Simulation summary

ordered CuIn0.5Ga0.5O2 (P-3m1) by AM05 (remark: doubtful) → m_h* (harmonic average over directions) 2.863 mₑ
Sn2ZrTiO6 (P4mm) by DFT-r2SCAN → m_h* (harmonic average over directions) 0.514 mₑ
Sc2AlN3 (Immm), ε_biax = +1.5% in the (001) plane by DFT (LDA) → m_h* (harmonic average over directions) 0.433 mₑ, strain energy E_s 7.309 meV per atom, average in-plane stress (tensile positive) 7.592 GPa
Mg2ScGa3O8 (R-3m) by mBJ (remark: doubtful) → m_h* (harmonic average over directions) 2.181 mₑ
InAl5N6 (P3m1) by DFT (LDA) → m_h* (harmonic average over directions) 0.782 mₑ
Mg4ZrSnSi2N8 (P1) by DFT-PBE → m_h* (harmonic average over directions) 2.309 mₑ
ordered Mg0.875Zn0.125O (P2/m), strained +3.6% in shear between [100] and [010] by mBJ (remark: doubtful) → m_h* (harmonic average over directions) 2.622 mₑ
ordered Cd1.5Zn0.5SnO4 (Pm) by DFT-PBEsol → m_h* (harmonic average over directions) 2.598 mₑ
GaAlB2N4 (Amm2), +1% uniaxial strain along [100] by DFT-PBEsol → m_h* (harmonic average over directions) 0.616 mₑ, strain energy E_s 1.115 meV per atom, tension-positive uniaxial stress 4.627 GPa
Cs3CoBr5 (I4/mcm) by DFT (LDA) → m_h* (harmonic average over directions) 5.753 mₑ, maximum atom-resolved spin moment 2.393 μ_B
MgZn2S3 (Pmn2_1) by LAK → m_h* (harmonic average over directions) 0.569 mₑ
Al4PAs2Sb (P3m1) by DFT-PBEsol → m_h* (harmonic average over directions) 0.270 mₑ, Voigt–Reuss–Hill shear modulus 35.73 GPa, E_Hill 91.40 GPa, c11 121.5 GPa, c12 46.72 GPa
CdSn2O3 (C2/m), [010] axis strained uniaxially by +2.4% by DFT-PBEsol → m_h* (harmonic average over directions) 1.337 mₑ
NaSi (C2/c), (001) biaxial strain, ε_∥ = +2.4%, ε_⊥ = 0 by DFT-PBEsol → m_h* (harmonic average over directions) 0.729 mₑ, strain energy E_s 2.440 meV per atom, average in-plane stress (tensile positive) 1.001 GPa
InGaN2 (Cm), -1.6% uniaxial strain along [100] by GLLB-SC → m_h* (harmonic average over directions) 0.248 mₑ
ordered SnS1.75Se0.25 (Pm) by r2SCAN+rVV10 → m_h* (harmonic average over directions) 0.728 mₑ